{"compound": "Na2AgAsS4", "space_group": "I-4", "method": "PBEsol", "lowest optical phonon at the zone centre (negative if imaginary) [cm⁻¹]": 37.85}
{"compound": "Al2In2PSb3", "space_group": "Pmm2", "method": "r2SCAN", "lowest optical phonon at the zone centre (negative if imaginary) [cm⁻¹]": 44.02, "mean lattice thermal conductivity at 300 K [W/(m K)]": 13.47, "mean lattice thermal conductivity at 300 K with a single isotope of each element [W/(m K)]": 13.56}
{"compound": "barium strontium hafnium oxide Ba3SrHf4O12", "space_group": "Amm2", "method": "PBEsol", "lowest optical phonon at the zone centre (negative if imaginary) [cm⁻¹]": 27.87, "mean electronic relative permittivity": 4.698, "long-wavelength refractive index (mean over directions)": 2.167}
{"compound": "strontium magnesium tin nitride SrMg3SnN4", "space_group": "Cm", "system": "+0.75% biaxial strain in the (001) plane", "method": "HSE06", "lowest optical phonon at the zone centre (negative if imaginary) [cm⁻¹]": 59.66}
{"compound": "CdBaAsH", "space_group": "P4/nmm", "method": "PET-MAD-S 1.6 (machine-learned potential)", "lowest optical phonon at the zone centre (negative if imaginary) [cm⁻¹]": 58.01}
{"compound": "sodium lead antimonide NaPbSb", "space_group": "F-43m", "method": "MACE-MPA-0 (machine-learned potential)", "lowest optical phonon at the zone centre (negative if imaginary) [cm⁻¹]": 88.91}
{"compound": "hafnium tantalum niobium carbide HfTaNbC2", "space_group": "Imm2", "system": "-1% biaxial strain in the (001) plane", "method": "MACE-MPA-0 (machine-learned potential)", "lowest optical phonon at the zone centre (negative if imaginary) [cm⁻¹]": 112.7}
{"compound": "titanium niobium selenide TiNbSe4", "space_group": "P2/m", "system": "-2% biaxial strain in the (001) plane", "method": "rVV10", "lowest optical phonon at the zone centre (negative if imaginary) [cm⁻¹]": 106.3}
{"compound": "Hg2AsI2", "space_group": "P-1", "system": "at 2 GPa", "method": "rVV10", "lowest optical phonon at the zone centre (negative if imaginary) [cm⁻¹]": 26.34}
{"compound": "scandium tantalum oxide ScTaO4", "space_group": "Cmc21", "method": "HSE06", "lowest optical phonon at the zone centre (negative if imaginary) [cm⁻¹]": 39.79}
{"compound": "TiGeO4", "space_group": "I-4m2", "method": "HSE06", "lowest optical phonon at the zone centre (negative if imaginary) [cm⁻¹]": 196.0}
{"compound": "Ta-V compound Ta2V3", "space_group": "Fmmm", "method": "HSE12s", "lowest optical phonon at the zone centre (negative if imaginary) [cm⁻¹]": 33.41}
{"compound": "TaNbAu2", "space_group": "P4/mmm", "method": "LDA", "lowest optical phonon at the zone centre (negative if imaginary) [cm⁻¹]": 94.74}
{"compound": "Zr-Ir-Cu-In compound ZrIrCuIn", "space_group": "F-43m", "method": "BEEF-vdW", "lowest optical phonon at the zone centre (negative if imaginary) [cm⁻¹]": 88.97}
{"compound": "In2Al5P3Bi4", "space_group": "R3m", "system": "on the lattice of In2Al5P3Sb4", "method": "SevenNet-0 (machine-learned potential)", "lowest optical phonon at the zone centre (negative if imaginary) [cm⁻¹]": 14.24}
{"compound": "lanthanum lithium oxide LaLiO2", "space_group": "R-3m", "method": "PBEsol+D3(BJ)", "lowest optical phonon at the zone centre (negative if imaginary) [cm⁻¹]": 149.0}
{"compound": "NaNO2", "space_group": "Imm2", "system": "at 5 GPa", "method": "PET-OMat-S (machine-learned potential)", "lowest optical phonon at the zone centre (negative if imaginary) [cm⁻¹]": 157.4}
{"compound": "barium iron bismuth oxide Ba3FeBi2O9", "space_group": "P-3m1", "method": "PET-OMat-S (machine-learned potential)", "lowest optical phonon at the zone centre (negative if imaginary) [cm⁻¹]": 56.04}
{"compound": "lithium scandium rhodium phosphide LiScRhP", "space_group": "F-43m", "method": "PBEsol", "lowest optical phonon at the zone centre (negative if imaginary) [cm⁻¹]": 197.8, "mean electronic relative permittivity": 17.74, "long-wavelength refractive index (mean over directions)": 4.212, "birefringence (extraordinary less ordinary index)": 0.000}
{"compound": "indium tin fluoride In2SnF4", "space_group": "I4/mmm", "method": "LDA", "lowest optical phonon at the zone centre (negative if imaginary) [cm⁻¹]": 59.39}
{"compound": "sodium cadmium phosphide NaCdP", "space_group": "P63/mmc", "method": "PBEsol+D3(BJ)", "remark": "doubtful: it relaxed to a cell whose proportions differ from the given one's by over 8%", "lowest optical phonon at the zone centre (negative if imaginary) [cm⁻¹]": -102.2}
{"compound": "InSbGeTe4", "space_group": "R3m", "system": "+1% biaxial strain in the (0001) plane", "method": "rVV10", "lowest optical phonon at the zone centre (negative if imaginary) [cm⁻¹]": -25.75}
{"compound": "Cs3TaS4", "space_group": "I-43m", "system": "on the lattice of Tl3TaS4", "method": "PBEsol", "lowest optical phonon at the zone centre (negative if imaginary) [cm⁻¹]": 42.28, "mean electronic relative permittivity": 4.785, "long-wavelength refractive index (mean over directions)": 2.188, "birefringence (extraordinary less ordinary index)": 0.000}
{"compound": "triclinic CaGe2O5", "system": "-1% biaxial strain in the (100) plane", "method": "r2SCAN", "lowest optical phonon at the zone centre (negative if imaginary) [cm⁻¹]": 104.6}
{"compound": "Cs2SrRuO6", "space_group": "Fm-3m", "method": "PET-OMat-S (machine-learned potential)", "lowest optical phonon at the zone centre (negative if imaginary) [cm⁻¹]": 79.64}
{"compound": "Cd3Mg2S3Te2", "space_group": "R3m", "system": "+0.8% uniaxial strain along [11-20]", "method": "PBEsol", "lowest optical phonon at the zone centre (negative if imaginary) [cm⁻¹]": 23.39}
{"compound": "LaYSn2", "space_group": "P4/mmm", "method": "HISS", "lowest optical phonon at the zone centre (negative if imaginary) [cm⁻¹]": 48.08}
{"compound": "ordered SnS0.8Te0.2", "space_group": "R-3m", "system": "on the lattice of Pb5S4Te", "method": "PET-OMat-S (machine-learned potential)", "lowest optical phonon at the zone centre (negative if imaginary) [cm⁻¹]": -95.20}
{"compound": "hafnium zirconium nitride HfZr3N", "space_group": "Pm-3m", "method": "MACE-MPA-0 (machine-learned potential)", "lowest optical phonon at the zone centre (negative if imaginary) [cm⁻¹]": 91.25}
{"compound": "copper hafnium arsenide CuHf2As3", "space_group": "P-4m2", "system": "on the lattice of CuHf2Sb3", "method": "r2SCAN", "lowest optical phonon at the zone centre (negative if imaginary) [cm⁻¹]": 39.10}
{"compound": "GaInPSb", "space_group": "Pmm2", "system": "on the lattice of InGaAsSb", "method": "PBEsol", "lowest optical phonon at the zone centre (negative if imaginary) [cm⁻¹]": 35.69}
{"compound": "AlB2P2As", "space_group": "Imm2", "method": "SevenNet-0 (machine-learned potential)", "lowest optical phonon at the zone centre (negative if imaginary) [cm⁻¹]": 119.7}